DFT results

formula  case  functional  remark  result
OH/NH-terminated β-Si3N4(0001) (6.0 OH/nm², 6.0 NH/nm²)  etch step (*N)2(*NH)SiF + HF(g) + HF(g) → (*N)2SiF2···*NH2 + HF(g) (HF adding across the Si-N back bond (to *NH), with a second HF as the proton's relay), 1.50 nm² surface cell  transition-state theory on RPBE//r2SCAN+rVV10  r2SCAN+rVV10 missed its lab check on barriers; a higher saddle may lie on the way; the products lie above the transition state; the surface is metastable, as it has a lower form  log10(k/s⁻¹) for barrier crossing from the adsorbed state at 25 °C -5.9; log10(k/s⁻¹) for barrier crossing from the adsorbed state at 250 °C 1.5; log10(k/s⁻¹) for barrier crossing from the adsorbed state at 600 °C 5.4
Si(CH3)2* dissociation into SiCH3* and CH3* on W(110)  -  r2SCAN+rVV10//rev-vdW-DF2  not checked against measurements  reaction energy E_rxn, non-interacting separate adsorbates -1.18 eV
ZrO2:Al (Pca2₁, 6.25% cation-site substitution, 1.56% of O sites vacant for charge balance)  (001) film, in-plane biaxial strain -3%, a single quasi-random Zr30Al2O63 configuration, best (lowest) unconstrained path found for reversing P in 32 f.u.  PBEsol  not checked against measurements  polarisation switching barrier 28.8 meV per formula unit
amorphous 1:3:2 indium-gallium-zinc oxide  Ga atom (bonded to 4 O; 2.47 Å from the defect) at an O vacancy holding two H (charge +2; as one H on metal and a hydroxyl; the missing O was bonded to 2 In and 1 Ga; nearest metals Ga at 1.9 Å, In at 2.1 Å, In at 2.2 Å, Ga at 3.2 Å and Ga at 3.2 Å)  r²SCAN  not checked against measurements; a learned potential made the glass; without the cell's charged background, about 0.2 eV higher per unit of positive charge; with the core hole its sign may differ  Ga 1s XPS binding energy shift (initial-state approximation) referenced to the mean of all Ga sites in the defect-free film 0.33 eV; initial-state Ga 1s core-level binding energy shift relative to the same atom in the defect-free structure 0.40 eV